{"formula": "C10H10F6IN2P", "sg": "C2/m, no. 12", "xc": "CAM-B3LYP", "calculated band gap [eV]": 7.79}
{"formula": "Pb3SnHgSe5", "sg": "R3m, no. 160", "xc": "LAK", "calculated smallest direct gap [eV]": 0.796}
{"formula": "Pt3BiSb2", "sg": "Cmcm, no. 63", "xc": "DFT-PBEsol", "energy of formation [eV/atom]": -0.37}
{"formula": "C14H16Ag2N6O8", "sg": "P-1, no. 2", "case": "under an applied pressure of 4 GPa", "xc": "PET-OMAD-S+D3(BJ) (machine-learned potential)", "remark": "without LO-TO splitting", "top optical phonon [cm-1]": 3149}
{"formula": "SrInAlS4", "sg": "P4/nbm", "xc": "DFT-PBEsol", "mean electron mass [m_e]": 0.32}
{"formula": "Cl", "sg": "Cmce, no. 64", "case": "+2.25% [100] uniaxial strain", "xc": "r2SCAN+D3(BJ)", "hole mass (harmonic mean over directions) [m_e]": 3.248}
{"formula": "Ga4Al3N3As4", "sg": "Imm2, no. 44", "case": "under biaxial strain of +3% in the (010) plane", "xc": "DFT-r2SCAN", "longest distance from Ga to its first shell of neighbours [Å]": 2.414, "strain normal to the (010) plane [%]": -1.691}
{"formula": "CdHgMgTe3", "sg": "I4mm, no. 107", "case": "under an applied pressure of 1 GPa", "xc": "BEEF-vdW", "volume [Å³/atom]": 28.6}